Computed values

We ran B2GP-PLYP-D3(BJ)//ωB97X-D3(BJ) on the gas-phase ion-pair formation e⁻ + Hf(OEt)4 → Hf(OEt)3⁺ + OEt⁻ + e⁻ (remark: not checked against measurements) and found that its thermochemical threshold energy at 0 K is 9.31 eV.
When the gas-phase dissociative electron attachment e⁻ + InMe2(OAc) → InMe(OAc)⁻ + CH3 is calculated with PBE0-D3(BJ)//ωB97X-D3(BJ) (remark: not checked against measurements), the thermochemical threshold energy at 0 K is 0.97 eV.
When the gas-phase dissociative electron attachment e⁻ + iPr-fmd → CH3CHNCHNCH(CH3)2 + CH3⁻ (parent molecule: the neutral radical of the N,N'-diisopropylformamidinato ligand) is calculated with ωB97M-V//ωB97X-D3(BJ) (remark: not checked against measurements), the thermochemical threshold energy at 0 K is 1.05 eV.
We ran r2SCAN-D4//ωB97X-D3(BJ) on the gas-phase ion-pair formation e⁻ + Rh(Me-amd)(CO) → Rh(CO)⁺ + Me-amd⁻ + e⁻ (Me-amd: N,N'-dimethylacetamidinato) (remark: not checked against measurements) and found that its thermochemical threshold energy at 0 K is 9.63 eV.
When the gas-phase dissociative electron attachment e⁻ + GaH(NEtMe) → GaH⁻ + NEtMe is calculated with r2SCAN-D4//ωB97X-D3(BJ) (remark: not checked against measurements), the thermochemical threshold energy at 0 K is 1.38 eV.
We ran PBE0-D3(BJ)//ωB97X-D3(BJ) on the gas-phase ion-pair formation e⁻ + TiF4(NMe3) → TiF4⁻ + NMe3⁺ + e⁻ (remark: not checked against measurements) and found that its thermochemical threshold energy at 0 K is 6.89 eV.
We ran r2SCAN-D4//ωB97X-D3(BJ) on the gas-phase dissociative ionization e⁻ + Ir(hfac)(C2H4) → Ir(hfac)⁺ + C2H4 + 2 e⁻ (hfac: hexafluoroacetylacetonato) (remark: not checked against measurements) and found that its thermochemical threshold energy at 0 K is 10.56 eV.
When the dipolar dissociation (DD) channel e⁻ + TaCl(OH) → Cl⁻ + [Ta(OH)]⁺ + e⁻ (gas phase) is calculated with ωB97M-V//ωB97X-D3(BJ) (remark: not checked against measurements; a ground state's spin is unsure), the thermochemical threshold energy at 0 K is 8.38 eV.
When the gas-phase DI process e⁻ + W(CO)2(NH3) → 2e⁻ + W(CO)(NH3)⁺ + CO is calculated with CCSD(T)//ωB97X-D3(BJ) (remark: not checked against measurements; a large triples correction), the thermochemical threshold energy at 0 K is 7.91 eV.
We ran ωB97M-V//ωB97X-D3(BJ) on gas-phase dissociative attachment (e + Al(NH2)3 → NH2⁻ + Al(NH2)2) (remark: not checked against measurements) and found that its thermochemical threshold energy at 0 K is 4.03 eV.
When the gas-phase dissociative electron attachment e⁻ + BH2(SMe) → BH(SMe) + H⁻ is calculated with CCSD(T)//ωB97X-D3(BJ) (remark: not checked against measurements), the thermochemical threshold energy at 0 K is 3.67 eV.
When the gas-phase ion-pair formation e⁻ + SnCpMe3 → SnCpMe2⁺ + CH3⁻ + e⁻ is calculated with r2SCAN-D4//ωB97X-D3(BJ) (remark: not checked against measurements), the thermochemical threshold energy at 0 K is 8.67 eV.
When the gas-phase ion-pair process e⁻ + TaO(NH2)2 → TaO(NH2)⁺ + NH2⁻ + e⁻ is calculated with B2GP-PLYP-D3(BJ)//ωB97X-D3(BJ) (remark: not checked against measurements), the thermochemical threshold energy at 0 K is 11.08 eV.
When the process SnBrI3(g) + e⁻ → SnBrI2(g) + I⁺(g) + 2e⁻ is calculated with CCSD(T)//ωB97X-D3(BJ) (remark: not checked against measurements), the thermochemical threshold energy at 0 K is 12.53 eV.
When the EI fragmentation CF3CO + e⁻ → [CO]⁺ + CF3 + 2e⁻ (gas phase) (parent molecule: trifluoroacetyl radical) is calculated with PBE0-D3(BJ)//ωB97X-D3(BJ) (remark: not checked against measurements), the thermochemical threshold energy at 0 K is 14.44 eV.
We ran PBE0-D3(BJ)//ωB97X-D3(BJ) on the gas-phase dissociative ionization e⁻ + Nb(NtBu)Cl → Nb(NtBu) + Cl⁺ + 2 e⁻ (remark: not checked against measurements) and found that its thermochemical threshold energy at 0 K is 17.61 eV.
When the gas-phase dissociative ionization e⁻ + Hf(NMe2)(OEt) → Hf(NMe2)⁺ + OEt + 2 e⁻ is calculated with r2SCAN-D4//ωB97X-D3(BJ) (remark: not checked against measurements; a structure keeps a stray imaginary mode), the thermochemical threshold energy at 0 K is 10.73 eV.
We ran PBE0-D3(BJ)//ωB97X-D3(BJ) on the gas-phase dissociative ionization e⁻ + AsH(tBu) → As(tBu) + H⁺ + 2 e⁻ (remark: not checked against measurements) and found that its thermochemical threshold energy at 0 K is 16.49 eV.
We ran ωB97M-V//ωB97X-D3(BJ) on the gas-phase dissociative electron attachment e⁻ + ZnCl(acac) → Zn(acac)⁻ + Cl (acac: acetylacetonato) (remark: not checked against measurements) and found that its thermochemical threshold energy at 0 K is 3.24 eV.
We ran PBE0-D3(BJ)//ωB97X-D3(BJ) on the electron-attachment-induced cleavage of vapor-phase OsOCl into neutral OsCl and the atomic oxygen anion (remark: not checked against measurements) and found that its thermochemical threshold energy at 0 K is 4.54 eV.
When the gas-phase dissociative ionization e⁻ + CoCl2(tmeda) → CoCl2⁺ + tmeda + 2 e⁻ (tmeda: tetramethylethylenediamine) is calculated with PBE0-D3(BJ)//ωB97X-D3(BJ) (remark: not checked against measurements), the thermochemical threshold energy at 0 K is 12.64 eV.
We ran r2SCAN-D4//ωB97X-D3(BJ) on electron-impact cracking of RuOI gas to RuI⁺ + O + 2e⁻ (remark: not checked against measurements; a ground state's spin is unsure) and found that its thermochemical threshold energy at 0 K is 12.87 eV.
We ran PBE0-D3(BJ)//ωB97X-D3(BJ) on the gas-phase dissociative ionization e⁻ + WO2Br2 → WO2Br⁺ + Br + 2 e⁻ (remark: not checked against measurements) and found that its thermochemical threshold energy at 0 K is 13.32 eV.
We ran PBE0-D3(BJ)//ωB97X-D3(BJ) on the gas-phase dissociative electron attachment e⁻ + WFCl → WF⁻ + Cl (remark: not checked against measurements; a ground state's spin is unsure) and found that its thermochemical threshold energy at 0 K is 3.53 eV.
When the gas-phase dissociative electron attachment e⁻ + Nb(NtBu)F3 → Nb(NtBu)F2⁻ + F is calculated with B2GP-PLYP-D3(BJ)//ωB97X-D3(BJ) (remark: not checked against measurements), the thermochemical threshold energy at 0 K is 5.00 eV.
When the gas-phase dissociative ionization e⁻ + Zn(EtCp) → Zn⁺ + EtCp + 2 e⁻ is calculated with ωB97M-V//ωB97X-D3(BJ) (remark: not checked against measurements), the thermochemical threshold energy at 0 K is 9.98 eV.
When the reaction AlH2(CH=CH2)(g) + e⁻ → AlH2(g) + C2H3⁻(g) is calculated with r2SCAN-D4//ωB97X-D3(BJ) (remark: not checked against measurements), the thermochemical threshold energy at 0 K is 3.13 eV.
We ran PBE0-D3(BJ)//ωB97X-D3(BJ) on the process SnI3(g) + e⁻ → SnI2(g) + I⁺(g) + 2e⁻ (remark: not checked against measurements) and found that its thermochemical threshold energy at 0 K is 11.51 eV.
We ran r2SCAN-D4//ωB97X-D3(BJ) on the gas-phase dissociative ionization e⁻ + Si(allyl)F3 → SiF3 + allyl⁺ + 2 e⁻ (remark: not checked against measurements) and found that its thermochemical threshold energy at 0 K is 11.53 eV.
We ran B2GP-PLYP-D3(BJ)//ωB97X-D3(BJ) on the gas-phase dissociative ionization e⁻ + AlCl2(OiPr) → AlCl(OiPr)⁺ (rearranged) + Cl + 2 e⁻ (remark: not checked against measurements) and found that its thermochemical threshold energy at 0 K is 12.07 eV.
When the gas-phase dissociative electron attachment e⁻ + AlCl3(SMe2) → AlCl2(SMe2) + Cl⁻ is calculated with r2SCAN-D4//ωB97X-D3(BJ) (remark: not checked against measurements), the thermochemical threshold energy at 0 K is 1.58 eV.
We ran PBE0-D3(BJ)//ωB97X-D3(BJ) on the gas-phase DEA pathway of ZrF4(PH3) with ZrF4⁻ as the ionic fragment and PH3 as the neutral fragment (remark: not checked against measurements) and found that its thermochemical threshold energy at 0 K is -0.18 eV.